Calculated properties

crystal  space group  system  method  result
ordered Sn0.5Ge0.5O  No. 99  (001) biaxial strain, ε = -4.5%  rVV10  mean atomic volume 15.9 A^3/atom
MgScNO  No. 123  -  LDA  calculated min. direct gap 0.697 eV